Calculated properties

| compound | system | theory | remark | result |
|---|---|---|---|---|
| the aqueous oxidation of the Si-H bond of SiH2(GeH3)-H (a cluster model of SiGe) by H2O2 | 3 further explicit waters, etchant at 1 mol/L, multistep oxidation | PBE0-D3(BJ)/SMD//B3LYP-D4 | this method missed its lab check | Gibbs energy of the reactant complex relative to the separated reactants (25 °C) 27.8 kJ/mol; Gibbs energy of the intermediate relative to the separated reactants (adduct, 25 °C) 96.8 kJ/mol; Gibbs energy of the second transition state relative to the separated reactants (H-O forms, Si-H breaks and O-O breaks, 25 °C) 124.9 kJ/mol; Gibbs energy of the product complex relative to the separated reactants (25 °C) -392.2 kJ/mol |
| acid-hydrolytic rupture of the Si–N linkage of Si(NHSiH₃)₂(NH₂)-NH₂ (a molecular model of silicon nitride) by H₃O⁺ in aqueous media | extra explicit waters: 3, etchant: 1 M, mechanism: associative | ωB97M-V/SMD//B3LYP-D4 | this method missed its lab check | Gibbs energy of the reactant complex relative to the separated reactants (25 °C) -16.1 kJ/mol; Gibbs energy of the first intermediate relative to the separated reactants (adduct, 25 °C) -12.1 kJ/mol; Gibbs energy of the second intermediate relative to the separated reactants (adduct, 25 °C) -1.0 kJ/mol; Gibbs energy of the third transition state relative to the separated reactants (2 H transfers, 25 °C) 0.9 kJ/mol; Gibbs energy of the third intermediate relative to the separated reactants (adduct, 25 °C) -55.6 kJ/mol; Gibbs energy of the fourth transition state relative to the separated reactants (Si-N breaks, 25 °C) -43.6 kJ/mol |
| hydrolytic cleavage of the silicon–oxygen bond of the SiO₂ model compound Si(OH)₃-OSiH₃ by H2O in an aqueous medium | extra explicit H2O: 3, medium: pure water, mechanism: associative | ωB97M-V/SMD//B3LYP-D4 | this method missed its lab check | Gibbs energy of the reactant complex relative to the separated reactants (25 °C) 11.1 kJ/mol; Gibbs energy of the first intermediate relative to the separated reactants (adduct, 25 °C) 54.8 kJ/mol; Gibbs energy of the second intermediate relative to the separated reactants (adduct, 25 °C) 85.5 kJ/mol; Gibbs energy of the third intermediate relative to the separated reactants (adduct, 25 °C) 73.9 kJ/mol; Gibbs energy of the fourth transition state relative to the separated reactants (Si-O breaks, 25 °C) 74.8 kJ/mol; Gibbs energy of the product complex relative to the separated reactants (25 °C) 24.5 kJ/mol |
| Si–O bond cleavage in Si(OH)F₂-OSiH₃ (a cluster model of SiO₂) by H₃PO₄ together with H₃O⁺ in aqueous solution | 3 extra explicit H2O, [preassociated etchant] = 1 M, associative mechanism | PBE0-D3(BJ)/SMD//B3LYP-D4 | this method missed its lab check | Gibbs energy of the reactant complex relative to the separated reactants (25 °C) 15.1 kJ/mol; Gibbs energy of the first transition state relative to the separated reactants (Si-O forms, 25 °C) 38.0 kJ/mol; Gibbs energy of the first intermediate relative to the separated reactants (adduct, 25 °C) 27.6 kJ/mol; Gibbs energy of the second transition state relative to the separated reactants (H transfer, 25 °C) 52.4 kJ/mol; Gibbs energy of the second intermediate relative to the separated reactants (adduct, 25 °C) 50.6 kJ/mol; Gibbs energy of the third transition state relative to the separated reactants (Si-O breaks, 25 °C) 55.0 kJ/mol |
| splitting of the Si–N linkage of Si(OSiH₃)(NH₂)₂-NHSiH₃ (a molecular model of silicon oxynitride) by the F⁻ anion in aqueous media | extra explicit waters: 3, etchant: 1 M, mechanism: associative | r2SCAN-D4/SMD//B3LYP-D4 | this method missed its lab check | Gibbs energy of the reactant complex relative to the separated reactants (25 °C) 19.8 kJ/mol; Gibbs energy of the first transition state relative to the separated reactants (Si-F forms, 25 °C) 46.2 kJ/mol; Gibbs energy of the first intermediate relative to the separated reactants (adduct, 25 °C) 20.7 kJ/mol; Gibbs energy of the second intermediate relative to the separated reactants (adduct, 25 °C) 60.3 kJ/mol; Gibbs energy of the third transition state relative to the separated reactants (Si-N breaks, 25 °C) 68.2 kJ/mol; Gibbs energy of the product complex relative to the separated reactants (25 °C) 0.5 kJ/mol |
| HCl attack on a Ge(OH)₂F-OSiH₃ cluster representing oxidized SiGe with Ge–O bond rupture in aqueous medium | 3 extra explicit H2O, [preassociated etchant] = 1 M, associative mechanism | ωB97M-V/C-PCM//B3LYP-D4 | this method missed its lab check | Gibbs energy of the reactant complex relative to the separated reactants (25 °C) 24.7 kJ/mol; Gibbs energy of the first transition state relative to the separated reactants (Ge-Cl forms, 25 °C) 21.6 kJ/mol; Gibbs energy of the first intermediate relative to the separated reactants (adduct, 25 °C) 6.1 kJ/mol; Gibbs energy of the second intermediate relative to the separated reactants (adduct, 25 °C) 11.9 kJ/mol; Gibbs energy of the third transition state relative to the separated reactants (Ge-O breaks, 25 °C) 23.4 kJ/mol; Gibbs energy of the product complex relative to the separated reactants (25 °C) 16.3 kJ/mol |
| HCl-induced splitting of WO₂(OH)-OWO₂OH (WO₃ model cluster) at its W–O bond under aqueous conditions | extra explicit H2O: 3, etchant: 1 mol/L, preassociated, pathway: metal binds incoming ligand first | ωB97M-V/C-PCM//B3LYP-D4 | this method missed its lab check; includes the metal's uptake of water; the metal may hold too few waters; forms with a further bridge, which can be much lower, were left out | Gibbs energy of the reactant complex relative to the separated reactants (25 °C) -24.8 kJ/mol; Gibbs energy of the first transition state relative to the separated reactants (W-Cl forms, 25 °C) -51.7 kJ/mol; Gibbs energy of the first intermediate relative to the separated reactants (with the bond whole and a new group other than water on the metal, 25 °C) -61.5 kJ/mol; Gibbs energy of the second transition state relative to the separated reactants (H transfer, 25 °C) -23.7 kJ/mol; Gibbs energy of the second intermediate relative to the separated reactants (with the bond whole and a new group other than water on the metal, 25 °C) -42.8 kJ/mol; Gibbs energy of the product complex relative to the separated reactants (25 °C) -0.6 kJ/mol |
| the aqueous cleavage of the Ge-N bond of Ge(OH)3-NH2 (a cluster model of the oxidised surface of a nitride of Ge) by HF with H3O⁺ | 3 further explicit waters, etchant at 1 mol/L, its parts already together, associative path | ωB97M-V/SMD//B3LYP-D4 | this method missed its lab check | Gibbs energy of the reactant complex relative to the separated reactants (25 °C) -13.2 kJ/mol; Gibbs energy of the intermediate relative to the separated reactants (adduct, 25 °C) -58.7 kJ/mol; Gibbs energy of the second transition state relative to the separated reactants (Ge-N breaks, 25 °C) -5.1 kJ/mol; Gibbs energy of the product complex relative to the separated reactants (25 °C) -71.1 kJ/mol |
| Si–O bond scission in aqueous Si(OH)F₂-OSiH₃, a molecular model of SiO₂, by H2O with the aid of H₂SO₄ | 3 extra explicit H2O, [preassociated etchant] = 1 M, associative mechanism | r2SCAN-D4/SMD//B3LYP-D4 | this method missed its lab check | Gibbs energy of the reactant complex relative to the separated reactants (25 °C) 10.4 kJ/mol; Gibbs energy of the first transition state relative to the separated reactants (Si-O forms, 25 °C) 50.2 kJ/mol; Gibbs energy of the first intermediate relative to the separated reactants (adduct, 25 °C) 29.5 kJ/mol; Gibbs energy of the second transition state relative to the separated reactants (2 H transfers, 25 °C) 39.1 kJ/mol; Gibbs energy of the second intermediate relative to the separated reactants (adduct, 25 °C) 40.0 kJ/mol; Gibbs energy of the third transition state relative to the separated reactants (Si-O breaks, 25 °C) 43.2 kJ/mol |
| bond-cleaving attack of F⁻ in water on the Ti–N bond of TiF₃-NH₂ (a model cluster for an oxidized Ti nitride surface) | 3 additional explicit water molecules, 1 M etchant, pathway in which the metal first binds the incoming group | ωB97M-V/SMD//B3LYP-D4 | this method missed its lab check; includes the metal's uptake of water; the metal may hold too few waters | Gibbs energy of the reactant complex relative to the separated reactants (25 °C) -83.8 kJ/mol; Gibbs energy of the first transition state relative to the separated reactants (Ti-F forms, 25 °C) -59.1 kJ/mol; Gibbs energy of the intermediate relative to the separated reactants (with the bond whole and a new group other than water on the metal, 25 °C) -128.2 kJ/mol; Gibbs energy of the second transition state relative to the separated reactants (Ti-N breaks, 25 °C) -86.7 kJ/mol; Gibbs energy of the product complex relative to the separated reactants (25 °C) -121.7 kJ/mol |
| aqueous cleavage of the Si-H bond of Si(SiH3)(PH2)(OH)-H (a cluster model of silicon with phosphorus) by water | extra explicit H2O: 3, medium: pure water, mechanism: associative | DLPNO-CCSD(T)/CBS//B3LYP-D4 plus ωB97M-V/SMD solvation | this method missed its lab check | Gibbs energy of the reactant complex relative to the separated reactants (25 °C) 14.7 kJ/mol; Gibbs energy of the intermediate relative to the separated reactants (adduct, 25 °C) 92.1 kJ/mol; Gibbs energy of the second transition state relative to the separated reactants (Si-H breaks and H transfer, 25 °C) 110.7 kJ/mol; Gibbs energy of the product complex relative to the separated reactants (25 °C) -62.6 kJ/mol |
| reaction of SiH(NH₂)₂-NHSiH₃ (H-rich nitride or polysilazane model cluster) with OH⁻ in water to break the Si–N bond | extra explicit waters: 3, etchant: 1 M, mechanism: associative | DLPNO-CCSD(T)/CBS//B3LYP-D4 plus ωB97M-V/SMD solvation | this method missed its lab check | Gibbs energy of the reactant complex relative to the separated reactants (25 °C) 32.6 kJ/mol; Gibbs energy of the first transition state relative to the separated reactants (Si-O forms, 25 °C) 57.8 kJ/mol; Gibbs energy of the first intermediate relative to the separated reactants (adduct, 25 °C) 19.4 kJ/mol; Gibbs energy of the second transition state relative to the separated reactants (H transfer, 25 °C) 58.9 kJ/mol; Gibbs energy of the second intermediate relative to the separated reactants (adduct, 25 °C) 43.8 kJ/mol; Gibbs energy of the third transition state relative to the separated reactants (Si-N breaks, 25 °C) 51.9 kJ/mol |
| aqueous cleavage of the Si-O bond of SiH2(OH)-OSiH3 (a cluster model of hydrogen silsesquioxane) by water (helped by H3PO4) | extra explicit waters: 3, etchant: 1 M, mechanism: associative | LC-ωPBE-D3(BJ)/SMD//B3LYP-D4 | this method missed its lab check | Gibbs energy of the reactant complex relative to the separated reactants (25 °C) 28.0 kJ/mol; Gibbs energy of the first transition state relative to the separated reactants (Si-O forms, 25 °C) 50.2 kJ/mol; Gibbs energy of the intermediate relative to the separated reactants (adduct, 25 °C) 51.0 kJ/mol; Gibbs energy of the second transition state relative to the separated reactants (Si-O breaks and 4 H transfers, 25 °C) 69.3 kJ/mol; Gibbs energy of the product complex relative to the separated reactants (25 °C) 42.5 kJ/mol |
| aqueous cleavage of the Ge-H bond of GeH(GeH3)2-H (a cluster model of germanium) by water (helped by ethylenediamine) | extra explicit waters: 3, etchant: 1 M, mechanism: associative | ωB97M-V/C-PCM//B3LYP-D4 | this method missed its lab check | Gibbs energy of the reactant complex relative to the separated reactants (25 °C) 39.4 kJ/mol; Gibbs energy of the first transition state relative to the separated reactants (Ge-O forms, 25 °C) 140.4 kJ/mol; Gibbs energy of the first intermediate relative to the separated reactants (adduct, 25 °C) 129.5 kJ/mol; Gibbs energy of the second intermediate relative to the separated reactants (with the bond broken and a new group on the center, 25 °C) 155.6 kJ/mol; Gibbs energy of the product complex relative to the separated reactants (25 °C) 31.9 kJ/mol |
| aqueous cleavage of the Al-F bond of AlF2(H2O)3-F by F⁻ | 3 additional explicit water molecules, 1 M etchant, pathway in which the metal first binds the incoming group | ωB97M-V/C-PCM//B3LYP-D4 | this method missed its lab check | Gibbs energy of the reactant complex relative to the separated reactants (25 °C) -20.1 kJ/mol; Gibbs energy of the first transition state relative to the separated reactants (Al-F forms, 25 °C) 9.9 kJ/mol; Gibbs energy of the intermediate relative to the separated reactants (with the bond whole and a new group other than water on the metal, 25 °C) -38.4 kJ/mol; Gibbs energy of the second transition state relative to the separated reactants (Al-F breaks, 25 °C) 8.1 kJ/mol; Gibbs energy of the product complex relative to the separated reactants (25 °C) -16.8 kJ/mol |
| Si(CH₃)(OH)₂-OSiH₃ + H2O reaction (aqueous, HF-assisted, Si-O cleavage, low-k OSG cluster model) | microsolvated by 3 additional H2O, c(etchant) = 1 mol/L, direct path without an adduct | r2SCAN-D4/SMD//B3LYP-D4 | this method missed its lab check | Gibbs energy of the reactant complex relative to the separated reactants (25 °C) 13.9 kJ/mol; Gibbs energy of the transition state relative to the separated reactants (Si-O forms, Si-O breaks and 5 H transfers, 25 °C) 83.0 kJ/mol; Gibbs energy of the product complex relative to the separated reactants (25 °C) 29.0 kJ/mol |
| Si(NH₂)₃-N(SiH₃)₂ + H₂SO₄ reaction in water (Si–N bond breaking, silicon nitride cluster model) | 3 extra explicit H2O, [preassociated etchant] = 1 M, associative mechanism | LC-ωPBE-D3(BJ)/SMD//B3LYP-D4 | this method missed its lab check | Gibbs energy of the reactant complex relative to the separated reactants (25 °C) -36.7 kJ/mol; Gibbs energy of the first transition state relative to the separated reactants (Si-O forms, 25 °C) -23.3 kJ/mol; Gibbs energy of the first intermediate relative to the separated reactants (adduct, 25 °C) -52.3 kJ/mol; Gibbs energy of the second intermediate relative to the separated reactants (adduct, 25 °C) -98.8 kJ/mol; Gibbs energy of the third transition state relative to the separated reactants (H transfer, 25 °C) -97.4 kJ/mol; Gibbs energy of the third intermediate relative to the separated reactants (adduct, 25 °C) -99.8 kJ/mol |
| aqueous-phase oxidation, with HO₂⁻ as the oxidant, of the germanium–silicon bond in the Ge(OSiH₃)₃-SiH₃ cluster used to model SiGe under its native oxide | 3 extra explicit H2O, [etchant] = 1 M, multistep oxidation pathway | r2SCAN-D4/SMD//B3LYP-D4 | this method missed its lab check | Gibbs energy of the reactant complex relative to the separated reactants (25 °C) 19.6 kJ/mol; Gibbs energy of the first intermediate relative to the separated reactants (adduct, 25 °C) -16.3 kJ/mol; Gibbs energy of the second transition state relative to the separated reactants (Si-O forms and Ge-O breaks, 25 °C) 11.0 kJ/mol; Gibbs energy of the second intermediate relative to the separated reactants (with the bond whole, 25 °C) -4.6 kJ/mol; Gibbs energy of the third intermediate relative to the separated reactants (with the bond broken and nothing in its place, 25 °C) -66.1 kJ/mol; Gibbs energy of the fourth transition state relative to the separated reactants (Ge-O forms and O-O breaks, 25 °C) -55.1 kJ/mol |
| the aqueous cleavage of the B-O bond of [B(OH)F2-OSiH3]⁻ (a cluster model of borosilicate glass) by F⁻ | 3 further explicit waters, etchant at 1 mol/L, dissociative path | ωB97M-V/C-PCM//B3LYP-D4 | this method missed its lab check; continuum solvation is poor at so high a charge | Gibbs energy of the reactant complex relative to the separated reactants (25 °C) 37.7 kJ/mol; Gibbs energy of the intermediate relative to the separated reactants (with the bond broken and nothing in its place, 25 °C) 132.6 kJ/mol; Gibbs energy of the product complex relative to the separated reactants (25 °C) 39.3 kJ/mol |
| acidic hydrolysis of SiH₃-Br with H₃O⁺ in aqueous solution (Si–Br bond scission) | extra explicit waters: 3, etchant: 1 M, mechanism: associative | r2SCAN-D4/SMD//B3LYP-D4 | this method missed its lab check; probably too high, as the hydronium must stay beside the bond | Gibbs energy of the reactant complex relative to the separated reactants (25 °C) 32.9 kJ/mol; Gibbs energy of the intermediate relative to the separated reactants (adduct, 25 °C) 42.8 kJ/mol; Gibbs energy of the second transition state relative to the separated reactants (Si-Br breaks and H transfer, 25 °C) 45.7 kJ/mol; Gibbs energy of the product complex relative to the separated reactants (25 °C) 28.0 kJ/mol |
| the aqueous cleavage of the Zr-O bond of Zr(OH)3-OSi(OH)3 (a cluster model of a silicate of Zr) by HCl | 3 further explicit waters, etchant at 1 mol/L, its parts already together, a path on which the metal first binds the new group | ωB97M-V/C-PCM//B3LYP-D4 | this method missed its lab check; includes the metal's uptake of water; the metal may hold too few waters; forms with a further bridge, which can be much lower, were left out | Gibbs energy of the reactant complex relative to the separated reactants (25 °C) -97.3 kJ/mol; Gibbs energy of the first transition state relative to the separated reactants (Zr-Cl forms, 25 °C) -50.7 kJ/mol; Gibbs energy of the first intermediate relative to the separated reactants (with the bond whole and a new group other than water on the metal, 25 °C) -109.3 kJ/mol; Gibbs energy of the second transition state relative to the separated reactants (H transfer, 25 °C) -57.3 kJ/mol; Gibbs energy of the second intermediate relative to the separated reactants (with the bond whole and a new group other than water on the metal, 25 °C) -66.2 kJ/mol; Gibbs energy of the product complex relative to the separated reactants (25 °C) -79.2 kJ/mol |
| the aqueous cleavage of the Si-C bond of Si(NH2)3-CH2SiH3 (a cluster model of SiCN) by HF | 3 further explicit waters, etchant at 1 mol/L, associative path | LC-ωPBE-D3(BJ)/SMD//B3LYP-D4 | this method missed its lab check | Gibbs energy of the reactant complex relative to the separated reactants (25 °C) -10.3 kJ/mol; Gibbs energy of the first transition state relative to the separated reactants (Si-F forms, 25 °C) 6.1 kJ/mol; Gibbs energy of the first intermediate relative to the separated reactants (adduct, 25 °C) -43.4 kJ/mol; Gibbs energy of the second transition state relative to the separated reactants (Si-O forms and H transfer, 25 °C) 36.5 kJ/mol; Gibbs energy of the second intermediate relative to the separated reactants (adduct, 25 °C) -42.8 kJ/mol; Gibbs energy of the third transition state relative to the separated reactants (Si-C breaks and H transfer, 25 °C) 81.0 kJ/mol |
| aqueous-phase oxidation of Si(GeH₃)₂(OH)-GeH₃ (a cluster representing SiGe) at the Si-Ge bond by the HO₂⁻ ion | 3 extra explicit H2O, [etchant] = 1 M, multistep oxidation pathway | ωB97M-V/SMD//B3LYP-D4 | this method missed its lab check | Gibbs energy of the reactant complex relative to the separated reactants (25 °C) -15.1 kJ/mol; Gibbs energy of the first transition state relative to the separated reactants (Si-O forms, 25 °C) 21.7 kJ/mol; Gibbs energy of the intermediate relative to the separated reactants (adduct, 25 °C) 0.3 kJ/mol; Gibbs energy of the second transition state relative to the separated reactants (Ge-O forms, Si-Ge breaks, O-O breaks and H transfer, 25 °C) 17.3 kJ/mol; Gibbs energy of the product complex relative to the separated reactants (25 °C) -449.7 kJ/mol |
| Si(NH₂)₂F-NHSiH₃ + H₃PO₄ reaction in water (Si–N bond breaking, silicon nitride cluster model) | extra explicit waters: 3, etchant: 1 M, mechanism: associative | LC-ωPBE-D3(BJ)/SMD//B3LYP-D4 | this method missed its lab check | Gibbs energy of the reactant complex relative to the separated reactants (25 °C) 5.5 kJ/mol; Gibbs energy of the first transition state relative to the separated reactants (Si-O forms, 25 °C) 6.5 kJ/mol; Gibbs energy of the first intermediate relative to the separated reactants (adduct, 25 °C) -39.7 kJ/mol; Gibbs energy of the second transition state relative to the separated reactants (2 H transfers, 25 °C) -24.3 kJ/mol; Gibbs energy of the second intermediate relative to the separated reactants (adduct, 25 °C) -60.9 kJ/mol; Gibbs energy of the third transition state relative to the separated reactants (Si-O forms, 25 °C) -37.9 kJ/mol |
| Si–Si bond-breaking reaction of NH₄⁺/F⁻ with Si(OH)₃-SiH₃, a cluster model for silicon, in water | 3 extra explicit H2O, [preassociated etchant] = 1 M, associative mechanism | PBE0-D3(BJ)/SMD//B3LYP-D4 | this method missed its lab check | Gibbs energy of the reactant complex relative to the separated reactants (25 °C) 10.5 kJ/mol; Gibbs energy of the first transition state relative to the separated reactants (Si-F forms, 25 °C) 43.7 kJ/mol; Gibbs energy of the first intermediate relative to the separated reactants (adduct, 25 °C) 29.2 kJ/mol; Gibbs energy of the second transition state relative to the separated reactants (Si-Si breaks, 25 °C) 56.8 kJ/mol; Gibbs energy of the second intermediate relative to the separated reactants (with the bond broken and a new group on the center, 25 °C) 28.8 kJ/mol; Gibbs energy of the third transition state relative to the separated reactants (H transfer, 25 °C) 26.6 kJ/mol |
| acid-hydrolytic rupture of the Si–N linkage of Si(NH₂)₂F-NHSiH₃ (a molecular model of silicon nitride) by H₃O⁺ in aqueous media | no further explicit waters, etchant at 1 mol/L, associative path | ωB97M-V/C-PCM//B3LYP-D4 | this method missed its lab check; with so few waters the separated reactants lie too high, so the etchant seems too reactive | Gibbs energy of the reactant complex relative to the separated reactants (25 °C) -91.3 kJ/mol; Gibbs energy of the first transition state relative to the separated reactants (Si-O forms and H transfer, 25 °C) -30.4 kJ/mol; Gibbs energy of the first intermediate relative to the separated reactants (adduct, 25 °C) -156.4 kJ/mol; Gibbs energy of the second transition state relative to the separated reactants (H transfer, 25 °C) -26.7 kJ/mol; Gibbs energy of the second intermediate relative to the separated reactants (adduct, 25 °C) -136.8 kJ/mol; Gibbs energy of the third transition state relative to the separated reactants (Si-N breaks, 25 °C) -106.6 kJ/mol |
| the aqueous cleavage of the Si-N bond of Si(NH2)3-NHSiH3 (a cluster model of silicon nitride) by acetic acid | 3 further explicit waters, etchant at 1 mol/L, associative path | r2SCAN-D4/SMD//B3LYP-D4 | this method missed its lab check | Gibbs energy of the reactant complex relative to the separated reactants (25 °C) 0.6 kJ/mol; Gibbs energy of the first transition state relative to the separated reactants (Si-O forms and H transfer, 25 °C) 30.6 kJ/mol; Gibbs energy of the first intermediate relative to the separated reactants (adduct, 25 °C) -17.5 kJ/mol; Gibbs energy of the second transition state relative to the separated reactants (2 H transfers, 25 °C) -4.2 kJ/mol; Gibbs energy of the second intermediate relative to the separated reactants (adduct, 25 °C) -51.2 kJ/mol; Gibbs energy of the third transition state relative to the separated reactants (Si-O forms, 25 °C) -0.4 kJ/mol |
| the aqueous cleavage of the In-Sb bond of In(OH)2(H2O)-SbH2 (a cluster model of InSb) by HCl | 3 further explicit waters, etchant at 1 mol/L, its parts already together, a path on which the metal first binds the new group | PBE0-D3(BJ)/SMD//B3LYP-D4 | this method missed its lab check; includes the metal's uptake of water; the metal may hold too few waters | Gibbs energy of the reactant complex relative to the separated reactants (25 °C) -54.4 kJ/mol; Gibbs energy of the first transition state relative to the separated reactants (In-Cl forms, 25 °C) -38.0 kJ/mol; Gibbs energy of the first intermediate relative to the separated reactants (with the bond whole and a new group other than water on the metal, 25 °C) -81.8 kJ/mol; Gibbs energy of the second transition state relative to the separated reactants (3 H transfers, 25 °C) 46.5 kJ/mol; Gibbs energy of the second intermediate relative to the separated reactants (with the bond whole and a new group other than water on the metal, 25 °C) 8.8 kJ/mol; Gibbs energy of the product complex relative to the separated reactants (25 °C) 4.2 kJ/mol |
| aqueous cleavage of the Sn-O bond of Sn(CH3)(OH)2-OSn(OH)2CH3 (a cluster model of a tin-oxo resist) by water (helped by NH3) | 3 extra explicit H2O, [etchant] = 1 M, hydrolysis pathway | ωB97M-V/C-PCM//B3LYP-D4 | this method missed its lab check; includes the metal's uptake of water; the metal may hold too few waters; forms with a further bridge, which can be much lower, were left out | Gibbs energy of the reactant complex relative to the separated reactants (25 °C) -25.7 kJ/mol; Gibbs energy of the product complex relative to the separated reactants (25 °C) -17.3 kJ/mol |
| aqueous reaction of OH⁻ with the borosilicate glass model cluster Si(OH)₃-OB(OH)₃⁻ to break the Si-O bond | extra explicit waters: 3, etchant: 1 M, mechanism: associative | ωB97M-V/SMD//B3LYP-D4 | this method missed its lab check; continuum solvation is poor at so high a charge | Gibbs energy of the reactant complex relative to the separated reactants (25 °C) -2.6 kJ/mol; Gibbs energy of the first transition state relative to the separated reactants (Si-O forms, 25 °C) 57.3 kJ/mol; Gibbs energy of the intermediate relative to the separated reactants (adduct, 25 °C) 35.3 kJ/mol; Gibbs energy of the second transition state relative to the separated reactants (Si-O breaks and H transfer, 25 °C) 53.5 kJ/mol; Gibbs energy of the product complex relative to the separated reactants (25 °C) 7.7 kJ/mol |
| the aqueous cleavage of the Al-O bond of Al(OH)2(H2O)-OAl(OH)2(H2O) (a cluster model of Al2O3) by OH⁻ | 3 further explicit waters, etchant at 1 mol/L, hydrolysis | r2SCAN-D4/SMD//B3LYP-D4 | this method missed its lab check; includes the metal's uptake of water; the metal may hold too few waters; forms with a further bridge, which can be much lower, were left out | Gibbs energy of the reactant complex relative to the separated reactants (25 °C) -63.4 kJ/mol; Gibbs energy of the transition state relative to the separated reactants (Al-O breaks, 25 °C) -36.3 kJ/mol; Gibbs energy of the product complex relative to the separated reactants (25 °C) -52.9 kJ/mol |
| aqueous-phase scission of the tungsten–oxygen bond in WO₂(OH)-OWO₂OH (a molecular model for WO₃) by the OH⁻ ion | 4 extra explicit H2O, [etchant] = 1 M, hydrolysis pathway | LC-ωPBE-D3(BJ)/SMD//B3LYP-D4 | this method missed its lab check; includes the metal's uptake of water; the metal may hold too few waters; forms with a further bridge, which can be much lower, were left out | Gibbs energy of the reactant complex relative to the separated reactants (25 °C) -127.6 kJ/mol; Gibbs energy of the transition state relative to the separated reactants (W-O breaks, 25 °C) -75.8 kJ/mol; Gibbs energy of the product complex relative to the separated reactants (25 °C) -86.2 kJ/mol |